Calculated properties

## Y-Cu-In compound YCu5In7 in Imm2
r2SCAN results
ρλ along the worst axis: 20.9 ×10⁻¹⁶ Ω m²

## titanium chloride TiCl3 in C2/c
r2SCAN+U+rVV10 results
Pugh ratio (K/G): 1.66
longitudinal wave speed c_L: 3.52 km/s
shear sound velocity: 2.03 km/s
mean sound speed: 2.26 km/s
T_Debye: 233 K
minimum lattice thermal conductivity: 0.51 W/(m K)